[LAK on r2SCAN geometries] α-Ga₂O₃:Sn (R-3c) with 1.56% of Ga replaced by Sn (6.5 × 10^20 cm^-3), periodic neutral impurities, r2SCAN lattice of the undoped host, spin-orbit coupling neglected (remark: not checked against measurements): cell volume times rms matrix element of the dopant potential between conduction states separated by 0.59 Å⁻¹ and lying 1.04 eV from the band edge = 99 eV Å³
[HSE06 hybrid DFT] alpha-quartz GeO2 (P3121), Hf on Ge's site next to N on O's site, charge +1, spin 1, about C1 symmetry, nucleus: O with 1 Ge at 1.74 Å and 1 Hf at 1.92 Å, 2.76 Å from the atom with the most spin: ¹⁷O HFC principal value Aii (lowest in magnitude) = -2.71 MHz, principal component of A(¹⁷O) with the second-largest magnitude = -3.03 MHz, principal component of A(¹⁷O) with the largest absolute value = -12.7 MHz, core-polarisation term of the isotropic ¹⁷O HFCC = 2.69 MHz
[DD-PBE0 on HSE06 geometries] alpha-GaN, B_Ga-Mn_Ga, charge +2, spin 1, about Cs symmetry, nucleus: Mn with 4 N at 1.69 to 1.85 Å, part of the defect and with the most spin: N↑ − N↓ in the atom's Voronoi cell = 2.027 electrons
[HSE06 hybrid DFT] pseudomorphic Al₀.₂₅Ga₀.₇₅N layer on a GaN(0001) substrate, Ga atom (bonded to 4 N at 1.89 to 2.33 Å and 1 H at 1.94 Å; bonded to the added H; 4.3 Å into the Al0.25Ga0.75N from the interface at the N face (000-1) of GaN) at interstitial H (charge +1; 2.3 Å into the Al0.25Ga0.75N from the interface at the N face (000-1) of GaN) in a stack (remark: one small model of the interface; the alloy is an ordered stand-in): ground-state IAO charge of Ga = 0.85 e
[r2SCAN+rVV10 + harmonic transition-state theory on rescaled rev-vdW-DF2 geometries and vibrations] inward diffusion of F at the Ru/Si-terminated CsCl-type RuSi(110) surface, 1.4 F atoms/nm², from its most stable site on the surface to that up to 2.15 Å deep (remark: not checked against measurements; the shallow and deep sites lie at nearly one depth; rough, as the saddle is mainly a motion of other atoms; the saddle leads to a state with a displaced host atom): lg(k/s⁻¹) at 200 °C = -46.6, lg(k/s⁻¹) at 300 °C = -36.4, lg(k/s⁻¹) at 400 °C = -29.2
[LAK on r2SCAN geometries] amorphous InGaZnO_x (In/Ga/Zn molar ratio 1/1/2), O atom (bonded to 2 In, 1 Ga and 1 Zn; to 1 In, 1 Ga and 1 Zn without the defect; 2.88 Å from the defect) at an O vacancy (charge 0; the missing O was bonded to 1 In, 1 Ga and 2 Zn; nearest metals Ga at 1.6 Å, In at 1.6 Å, Zn at 2.7 Å, Zn at 2.9 Å and Ga at 3.1 Å) (remark: such values missed their lab check; a learned potential made the glass): NQCC C_Q for ¹⁷O = 1.58 MHz
[GGA-PBEsol] Cu (Fm3̄m, No. 225), random substitution of copper by magnesium, 5.8 defects per 100 lattice sites: typical Mg–Mg nearest-neighbor distance = 3.27 Å, typical shortest Mg–Cu distance for each Mg atom = 2.55 Å, typical Cu–Cu nearest-neighbor distance = 2.49 Å
[harmonic transition-state theory on rev-vdW-DF2] reaction Ni(CH2CHCH2)(Cp)* → Ni(CH2CHCH2)* + (Cp)* on Ni-terminated δ-Ni2Si(100) (axes b < a < c) precovered with 2.9 N(CH3)2 per nm², supercell area of 1.05 nm² (remark: this method missed its lab check on clean surfaces' barriers; the barrier may be too high, as the path starts above the reactants' lowest state; the layer rearranges into a higher form than its reference, and a lower one may exist; may be too fast, as any rise to the separated fragments isn't counted): log10 of the reactive sticking probability at 300 °C, assuming no blocking by the layer = -4.2
[PBEsol on rescaled r2SCAN geometries] NbSi₂ (P6₂22, No. 180), O bound to the Si vacancy (remark: not checked against measurements): log10 of the vacancy concentration per host atom required to trap 50% of the O at 100 °C = -23.8, log10 of the vacancy concentration per host atom required to trap 50% of the O at 400 °C = -13.4, log10 of the vacancy concentration per host atom required to trap 50% of the O at 800 °C = -8.7
[RPBE ΔSCF on r2SCAN+rVV10 geometries] distorted form of the adsorbate-free c-TaN(100) surface, Si atom (bonded to 3 H and Si, and to N of the surface) of intact adsorbed Si2H6, areal coverage of 0.65 per square nanometer (remark: not checked against measurements; the thin slab distorts; the surface is metastable, as it has a lower form; the slab is probably too thin, so it may be 0.4 eV off; at best metastable, as a reacted form is lower): work-function-corrected Si 2p3/2 BE shift (adsorbate-free surface Φ added) relative to Si bonded to 3 H and Si in gas-phase Si₂H₆ = -2.18 eV
[r2SCAN meta-GGA] Be+Ge co-substituted AlN in the zinc blende structure (cation site fractions: Be 12.5%, Ge 12.5%), cell and ions relaxed to zero stress, single Al₃₆Be₆Ge₆N₄₈ SQS cell (remark: not checked against measurements): lattice parameter a = 4.335 Å
[ωB97M-V/SMD//B3LYP-D4] third transition state in the aqueous cleavage of the Si-O bond of Si-OH at a corner of the cube Si8O12, whose other corners bear H (a cluster model of SiO2) by H3PO4, 3 further explicit waters, etchant at 1 mol/L, associative path; at this point: Si-O breaks: Si–O(leaving group) Wiberg bond index = 0.19, intrinsic atomic orbital (IAO) charge on the Si center = 1.91 e, IAO partial charge of the leaving oxygen atom = -0.74 e
[r2SCAN ΔSCF] amorphous InGaZnO_x (In/Ga/Zn molar ratio 3/2/1), O atom (neighbours Ga at 1.88 Å (which has 4 O), Zn at 2.07 Å (4 O), In at 2.10 Å (4 O), Zn at 2.49 Å (5 O); 2.48 Å from the defect) at an O vacancy (charge +2; the missing O was bonded to 1 In, 1 Ga and 2 Zn; nearest metals In at 2.2 Å, Zn at 2.3 Å, Ga at 2.5 Å, Zn at 2.6 Å and In at 3.6 Å) (remark: not checked against measurements; a learned potential made the glass; includes a lasting rearrangement of the glass; without the cell's charged background, about 0.2 eV higher per unit of positive charge): core-electron binding energy shift ΔCEBE of O 1s from the O mean in the defect-free film = 1.08 eV
[rev-vdW-DF2] bare Al(111), ordered monolayer of the phosphonic acid C18H39O3P (R-PO(OH)2 → RPO3H* + ½ H2, R = octadecyl), 4.84 molecules per nm², 1 per cell (remark: not checked against measurements; a thicker slab binds a little more weakly): ΔE_rxn per molecule (vs uncoated surface + gas, negative if favourable) = -3.85 eV, monolayer formation energy per unit area from the uncoated surface and the gas (negative if favourable) = -18.6 eV/nm²
[RPBE on r2SCAN+rVV10 geometries] ferroelectric o-phase (Pca21) Hf₀.₅Zr₀.₅O₂ (001) layer between two grounded O-terminated RuO₂ (100) contacts, 8 cation planes thick, ordered alloy, rutile RuO2 strained to fit the film, abrupt single-domain model, polarization counted from cubic fluorite, with 1 O added for each outermost cation at its top interface, polarized toward the top interface (remark: not checked against measurements; an energy is sensitive to spin; the reference film became distorted at an interface; includes any change in the interface's reconstruction): ΔE vs. stoichiometric interface (ref. O₂, 0 K, no correction) = 0.27 eV per O added
[r2SCAN meta-GGA] InP (F4̄3m, No. 216), Si on In's site at the P core of the perfect 60° dislocation, Burgers vector 1/2⟨110⟩, line along ⟨110⟩, glide plane (111), core structure: glide set, with a 5/7 ring and a single period, one defect per 16.7 Å of line: nearest-neighbor distance of Si at the dislocation core, charge state +1 = 2.24 Å, q_Löwdin(Si) at the dislocation core, defect charge q = +1 = 0.47 e, distance r from the core center, most stable site, charge state +1 = 3.0 Å, excess Voronoi cell volume in the defect-free core at its preferred segregation site (charge state +1) = -6.5 %
[ωB97M-V//ωB97X-D3(BJ)] gas-phase reaction Pt(CH₃)₂(CO)₂ + CH₃CH₂OH → Pt(CH₃CH₂O)(CH₃)(CO)₂ + CH₄ (remark: this method missed its lab check on activation energies): ΔH‡(298 K) relative to separated reactants on the singlet surface = 162.3 kJ mol⁻¹
[r2SCAN meta-GGA] amorphous InGaZnO4 of low density (4.75 g/cm³), In atom (bonded to 4 O and 1 H; to 5 O without the defect; 2.26 Å from the defect) at an O vacancy holding one H (charge +1; as H on metal; the missing O was bonded to 2 In and 1 Ga; nearest metals Ga at 1.7 Å, In at 2.2 Å, In at 2.3 Å, Ga at 3.0 Å and Zn at 3.1 Å) (remark: such values missed their lab check, which had only other elements; a learned potential made the glass): ¹¹⁵In nuclear quadrupole coupling constant (C_Q) = 298 MHz, EFG asymmetry parameter η = 0.53
[ωB97M-V//ωB97X-D3(BJ)] gas-phase reaction Nb(iPr)F₄ + e⁻ → iPr⁺ + NbF₄ + 2 e⁻ (remark: not checked against measurements): 0 K thermochemical threshold energy = 9.30 eV
[HSE06 hybrid DFT] diamond (C), S_C-S_C, charge -1, spin 1/2, about Cs symmetry, nucleus: C with 3 C at 1.50 to 1.52 Å and 1 S at 1.78 Å, 1.78 Å from the atom with the most spin, mean of 2 alike: isotropic ¹³C hyperfine coupling constant = 20.1 MHz, ¹³C anisotropic hyperfine parameter b (A∥ = a + 2b) = 3.54 MHz, N↑ − N↓ in the atom's Voronoi cell = 0.036 electrons, local s-channel spin population (PAW-sphere projection) = 0.003 electrons, p-projected spin magnetization within the atom's PAW sphere = 0.013 electrons
[optB88-vdW//rev-vdW-DF2] HI(ads) → H(ads) + I(ads) on Mo(110) at 10.7 nm⁻² F precoverage, supercell area of 1.12 nm² (remark: the same calculation in rev-vdW-DF2 missed its lab check on clean surfaces' barriers; the layer has a lower arrangement that the search missed; the layer rearranges into a higher form than its reference, and a lower one may exist; the saddle is mainly another motion than the bond's breaking; the clean surface's value is doubtful; the top lies below the separated reactants or products): ΔEa,app (covered − clean), with gas-phase reference states = 0.23 eV
[LAK on r2SCAN geometries] Pmc21 MgZnO₂ doped with 2.6×10^21 cm^-3 Ce on Mg sites (12.5% substitution), ordered alloy, periodically repeated neutral dopants, lattice constants fixed at the undoped r2SCAN values, no SOC (remark: not checked against measurements): mean energy of the third-lowest majority-spin Ce f level in the conduction band (above the valence band edge) = 5.55 eV, bottom of the third-lowest majority-spin Ce f level in the conduction band (above the valence band edge) = 4.82 eV, top of the third-lowest majority-spin Ce f level in the conduction band (above the valence band edge) = 7.71 eV, filling of the third-lowest majority-spin Ce f level in the conduction band = 0.0 %, share on Ce of the third-lowest majority-spin Ce f level in the conduction band = 84 %
[r2SCAN+rVV10] hydroxylated α-Al₂O₃(0001) (15.3 bridging OH/nm²), band of the symmetric Mo-F stretch of F bonded to Mo (one mode per cell) at the reacting site after the step O-H* + O-MoF5* → (O)2MoF4* + HF (earlier: MoF6 binds at O-H and loses F as HF), 1.4 nm² surface cell (remark: not checked against measurements; the product may have lower forms; less sure, as it couples to atoms that were held): IIR per cell (E ⊥ surface) = 47 km/mol
[r2SCAN+rVV10] amorphous carbon-doped silicon oxide (SiCOH) with a methyl/Si molar ratio of unity (represented by Si₂₂C₂₂O₃₃H₆₆), reaction Si-O + H2S → Si-SH + H-O of one molecule with one Si-O bond, post-reaction configuration for one bond chosen for a low-lying saddle point, originally 1.63 Å long, with target Si attached to 3 O and 1 C and departing O to 2 Si at 132° relative to the bond (remark: the glass is a bond-switching model): distance between the attacked Si and the leaving O = 3.52 Å, interatomic distance from the attacked Si center to the S of the reacting molecule = 2.13 Å, distance between the S of the molecule and the transferred H = 3.14 Å, r(leaving O···transferred H) = 0.97 Å
[harmonic transition-state theory on rev-vdW-DF2] SiICH₃(a) → CH₃(a) + SiI(a), Ti₅Si₃(0001), Si/Ti termination (remark: this method missed its lab check on barriers; the program warned about an electronic state; the saddle has no imaginary mode on a rigid slab): log10 of the forward rate coefficient in s⁻¹ at 200 °C = 1.0, log10 of the forward rate coefficient in s⁻¹ at 300 °C = 3.2, log10 of the forward rate coefficient in s⁻¹ at 400 °C = 4.8, log10 of the site-normalized backward rate constant in s⁻¹ at unit coverages, 300 °C = 0.5
[PBEsol ΔSCF on HSE06 geometries] SiO2 on GaN(1-100), Si atom (bonded to 3 O at 1.57 to 1.85 Å and 1 N at 1.79 Å; 2.2 Å from the defect's centre; 0.7 Å into the amorphous SiO2 from the interface) at an O vacancy (charge +2; 1.4 Å into the amorphous SiO2 from the interface) in a stack (remark: atoms' shifts narrowly missed their lab check; one small model of the interface; the frozen core made Si's shifts 12% too large in test molecules): final-state component of the Si 2p CLS vs. the same atom in the defect-free cell = -0.30 eV
[r2SCAN meta-GGA] NbB₂ (P6/mmm, No. 191), Ni_B (remark: not checked against measurements; the ideal crystal is unstable in this method): dissolution energy of Ni with elemental bulk Ni and B as reference states = -0.10 eV
[HSE06 hybrid DFT] an N vacancy with added 2 H near the interface of Si3N4 on the polar faces of GaN, 1.4 Å into the GaN from interface 1, the Ga face, (0001), of GaN against Si3N4 (remark: one site in one model; the passivant doesn't stay bonded at the defect; its depth differs with its charge): M_tot (spin) for charge state +3 = 0.00 Bohr magnetons
[GGA-PBEsol] Rh (Fm-3m), step along [001] on the (110) surface, unreconstructed, one layer high, from the vicinal (210) surface with terraces 4.0 Å wide, for the Rh atom with 9 neighbours within 3.20 Å: z − z_bulk (z along the outward normal of the vicinal surface) = -0.05 Å, average change from bulk in the lengths of bonds to neighboring atoms = -1.0 %, occupied d-band center relative to the Fermi level = -2.66 eV
[r2SCAN meta-GGA] β-Ga₂O₃, S_O, at the O site with 3 Ga neighbors (average distance 1.91 Å), spin moment 1 μB in the +3 charge state and 0 μB in the +2 charge state (remark: one charge is never the lowest (negative U); one charge would lose its carrier to a band; this method missed its lab check): E(+3/+2) - E_VBM = -0.19 eV, E_CBM - E(+3/+2) = 3.21 eV
[r2SCAN meta-GGA] amorphous InGaZnO_x (In/Ga/Zn molar ratio 5/1/3), O atom (bonded to 2 In and 1 Ga; 2.39 Å from the defect) at interstitial H (charge -1; as a hydroxyl; nearest metals In at 2.5 Å, In at 2.6 Å, In at 2.6 Å, Ga at 2.7 Å and Zn at 3.0 Å) (remark: not checked against measurements; a learned potential made the glass; it may ionize in a larger cell; metals trap two of the electrons, and in HSE06 such forms are almost never as stable as charge +1; without the cell's charged background, about 0.2 eV higher per unit of positive charge; with the core hole its sign may differ): initial-state ΔBE(O 1s) vs. the O mean in the defect-free film = -0.16 eV, O 1s binding energy shift in the initial-state approximation, relative to the same atom without the defect = 0.28 eV
[ωB97M-V/SMD//B3LYP-D4] the aqueous cleavage of the Si-O bond of SiF3-OSi(OH)3 (a cluster model of SiO2) by F⁻, 6 further explicit waters, etchant at 1 mol/L, associative path (remark: this method missed its lab check; in ωB97M-V/SMD it lies below a neighboring minimum, so is no barrier from that side): TS3 free energy referenced to the free reactants (H transfer, 25 °C) = -32.3 kJ mol⁻¹, relative Gibbs energy of TS4 (hydrogen transfer, 25 °C, separated reactants taken as zero) = -28.5 kJ mol⁻¹